r2SCAN on HSE06 geometries gives Rh on Si's site in 4H-SiC (P63mc) (4H polytype, charge -1, spin 1, on the hexagonal site of Si, about Cs symmetry, nucleus: Si with 4 C at 1.85 to 1.89 Å, 3.08 Å from the atom with the most spin, mean of 2 alike) (remark: the ground state is unsure; the isotropic part lacks core polarization) an A_iso(²⁹Si) of -9.10 MHz and a silicon-29 dipolar hyperfine coupling constant (A∥ − A_iso)/2 of -0.46 MHz. r2SCAN on HSE06 geometries gives O on the N site next to a C atom occupying a N lattice site in sinoite (disilicon dinitride oxide) (charge +1, spin 1/2, about C1 symmetry, nucleus: Si with 2 O at 1.59 to 1.78 Å, 1 N at 1.69 Å and 1 C at 1.79 Å, 1.79 Å from the atom with the most spin) (remark: the isotropic part lacks core polarization) an A_iso(²⁹Si) of 46.1 MHz and a silicon-29 dipolar hyperfine coupling constant (A∥ − A_iso)/2 of -1.41 MHz. hybrid DFT (HSE06) predicts that a Co interstitial defect in zinc-blende Si0.5Ge0.5 (an ordered alloy, charge 0, spin 3/2, about Td symmetry, nucleus: Si with 4 Ge at 2.40 Å, 4.61 Å from the atom with the most spin, mean of 12 alike) (remark: the isotropic part lacks core polarization) has an A_iso(²⁹Si) of -3.15 MHz and a silicon-29 dipolar hyperfine coupling constant (A∥ − A_iso)/2 of -0.50 MHz. hybrid DFT (HSE06) gives a N interstitial defect next to Bi at a substitutional site in silicon-I (charge +1, spin 1/2, about Cs symmetry, nucleus: Si with 1 N at 1.73 Å and 3 Si at 2.30 to 2.56 Å, with the most spin) (remark: sensitive to the k-mesh; the isotropic part lacks core polarization) an A_iso(²⁹Si) of -115 MHz and a silicon-29 dipolar hyperfine coupling constant (A∥ − A_iso)/2 of -41.4 MHz. hybrid DFT (HSE06) predicts that a Na interstitial defect next to a N atom occupying an O lattice site in alpha-quartz silica (P3221, no. 154) (charge +1, spin 1/2, about C1 symmetry, nucleus: Si with 3 O at 1.59 to 1.63 Å and 1 N at 1.72 Å, 1.72 Å from the atom with the most spin) (remark: the isotropic part lacks core polarization) has an A_iso(²⁹Si) of 37.4 MHz and a silicon-29 dipolar hyperfine coupling constant (A∥ − A_iso)/2 of 0.51 MHz. DD-PBE0 on HSE06 geometries gives a Si atom occupying a Ge lattice site next to a N atom occupying an O lattice site in rutile germanium dioxide (P42/mnm, no. 136) (charge 0, spin 1/2, about C2v symmetry, nucleus: Si with 5 O at 1.80 to 1.81 Å and 1 N at 1.89 Å, part of the defect, 1.89 Å from the atom with the most spin) (remark: the isotropic part lacks core polarization) an A_iso(²⁹Si) of 27.6 MHz and a silicon-29 dipolar hyperfine coupling constant (A∥ − A_iso)/2 of -0.05 MHz. DD-PBE0 on HSE06 geometries gives Hg on Si's site in beta-Si3N4 (P63/m) (charge -3, spin 1/2, about Cs symmetry, nucleus: Si with 4 N at 1.65 to 1.77 Å, 2.9 Å from the atom with the most spin, mean of 2 alike) (remark: this charge is never the stable one; the isotropic part lacks core polarization) an A_iso(²⁹Si) of 4.65 MHz and a silicon-29 dipolar hyperfine coupling constant (A∥ − A_iso)/2 of -0.51 MHz. r2SCAN on HSE06 geometries predicts that vanadium (V, which isn't a vacancy) on Hf's site in HfSiO4 (I41/amd) (charge -2, spin 3/2, about C2v symmetry, nucleus: Si with 4 O at 1.60 to 1.64 Å, 3.73 Å from the atom with the most spin, mean of 2 alike) (remark: the isotropic part lacks core polarization) has an A_iso(²⁹Si) of -6.34 MHz and a silicon-29 dipolar hyperfine coupling constant (A∥ − A_iso)/2 of -0.49 MHz.